compound & symmetry & system & experiment & theory & remark & result \\
\hline
Nb & - & (110) plane strained biaxially by -1.6% & unstrained Nb (Im-3m): band gap 0 eV (a metal, no gap) & DFT-HSE06 & - & theoretical VBM–CBM gap 0.00 eV \\
SrZrO$_{3}$ (strontium zirconium oxide) & Cmcm & - & SrZrO3 (Pnma): density 5.48 g/cm³ & DFT-r2SCAN & - & lattice parameter a 8.184 angstrom; unit-cell parameter b 8.277 angstrom; lattice constant c 8.247 angstrom; crystal density 5.394 g cm⁻³; nearest-neighbor distance averaged over all atoms 2.197 angstrom \\
AuAsSe & P2$_{1}$/m & P = 1.5 GPa & - & DFT-HSE06 & doubtful & density of states within about 0.2 eV of the Fermi energy 0.333 states/eV per atom \\
ordered Sb$_{2}$S$_{1.5}$Te$_{1.5}$ & Cm & - & - & PET-OMat-S+D3(BJ) (machine-learned potential) & - & volume 27.7 A^3/atom \\
Sc$_{2}$MnGa intermetallic & P4/mmm & - & - & DFT-r2SCAN & - & elastic tensor component C$_{12}$ 51.30 GPa; elastic tensor component C$_{13}$ 62.40 GPa; elastic tensor component C$_{33}$ 102.9 GPa; elastic tensor component C$_{44}$ 69.58 GPa; largest on-site spin moment 3.784 Bohr magnetons; Poisson's ratio (Hill) 0.254 \\
NaS2TaO7 & Cmcm & - & - & MACE-MPA-0+D3(BJ) (machine-learned potential) & - & B$_{0}$ 36 GPa \\
Y$_{2}$NbVO$_{8}$ (yttrium niobium vanadium oxide) & I$\bar{4}$m2 & - & - & DD-RSH-CAM & - & theoretical VBM–CBM gap 6.60 eV \\
Ba$_{2}$CuO$_{2}$ClBr & I4mm & - & - & DFT-r2SCAN & - & volume 21.1 A^3/atom \\